According to GAM, Y3N2(11-20) surface in R-3m (d_slab = 5.2 Å) has a calculated energy band gap of 0.00 eV.
At the PET-OMAD-S (machine-learned potential) level, Cu7PtAu in Imm2 shows an aggregate shear-wave velocity VS of 2.007 km/s and a Debye temperature derived from elastic moduli of 290.2 K.
According to r2SCAN meta-GGA, VCu2 in Cmcm (remark: doubtful: it includes the strain energy of another functional's geometry) has a formation enthalpy of 0.17 eV per atom.
At the r2SCAN meta-GGA level, Hf3Pt2NiAl3 in P-62m shows a length of lattice vector a of 7.049 Å, a lattice constant c of 3.504 Å, a calculated density of 11.73 g/cm³, an avg. NN distance rNN of 2.623 Å and a Hf–neighbour distance averaged over the 11 closest atoms of 2.919 Å.
At the r2SCAN meta-GGA level, RbMnSe2(100) surface in I-4m2 (d_slab = 5.9 Å) shows a net spin moment of 1.00 μ_B/atom.
According to DFT (PBEsol), a neutral C interstitial defect (C_{i}) in Ta5BGe3 in P63/mcm (supercell size: 36 atoms, reference: pure elements) has a defect formation enthalpy ΔHf of 2.55 eV.
According to DFT (PBEsol), Sr4Ti2MoRuO12 in I4/mmm has a compression modulus of 190 GPa.
According to DFT (PBEsol), CaAu2Ge2 in Fmmm has a calculated energy band gap of 0.00 eV.
According to HSE06+D3(BJ), Nb2MoWSe8 in Pmm2 has a volume per atom of 19.6 Å³ per atom.
According to SG4, a film with its surfaces parallel to the (11-20) planes of Zr2InN (thickness: approx. 10 Å, indexing: ordered cell, substitution: Bi for outermost In) has an electron work function of 3.23 eV.
According to BLYP, TiPd8 in I4/mmm has a DOS near EF (about ±0.2 eV) of 0.944 states/eV per atom.
At the DFT (PBEsol) level, BaNi4Ga6 in P-6m2 shows a DOS near EF (about ±0.4 eV) of 0.429 states/eV per atom.